DFT results

1. MgPdTe in F4̄3m: DFT-r2SCAN net magnetization 0.00 μB per atom